DFT results

Ga$_2$HfZr [I4$_1$md, tetragonal], (110) surface plane, 8.1 Å film by LDA → theoretical energy gap 0.00 eV
CdCu$_2$S$_2$Se$_2$Sn [Fmm2, orthorhombic], Bi substitutional on Se, 1 in 8 by r2SCAN → a-axis lattice constant 8.043 angstrom, cell length b 8.140 angstrom, unit-cell edge length c 11.35 angstrom, mean distance between the dopant and its 4 nearest neighbours 2.723 angstrom, ΔV$_{atom}$/V$_{atom}$ 1.807 %
N$_2$Ti$_5$V$_3$ [I4/mmm, tetragonal] by HSE06 → atomic volume 13.3 Å3/atom
UN2 [Fm-3m], (111) surface, 9.0 Å film by mTASK → ionisation energy 5.12 eV